Calculated properties

Si, substitutional Au dopant complexed with a substitutional B dopant, charge 0, spin 1, about C1 symmetry, nucleus: Si with 4 Si at 2.35 to 2.36 Å, 6.82 Å from the atom with the most spin | DD-PBE0 on HSE06 geometries (remark: the ground state is unsure) | site spin magnetisation (Voronoi-cell integration) 0.034 electrons